{"compound": "(101)-oriented alpha-cristobalite SiO₂ with a surface concentration of 4.9 NH₂/nm2", "system": "reaction N-H* + SiH(NMe2)3 → N-SiH(NMe2)2* + HNMe2 (first ligand exchange), calculated in a cell of 1.63 square nanometers", "method": "transition-state theory on HSE06-D3(BJ)//r2SCAN+rVV10 with a ωB97M-V cluster correction", "remark": "r2SCAN+rVV10 missed its lab check on barriers; the surface is metastable, as it has a lower form", "decadic logarithm of the unimolecular rate constant (s⁻¹) for reaction of the adsorbed complex at 100 °C": -9.4, "decadic logarithm of the unimolecular rate constant (s⁻¹) for reaction of the adsorbed complex at 200 °C": -4.9, "decadic logarithm of the unimolecular rate constant (s⁻¹) for reaction of the adsorbed complex at 300 °C": -2.0, "decadic logarithm of the unimolecular rate constant (s⁻¹) for reaction of the adsorbed complex at 400 °C": 0.1}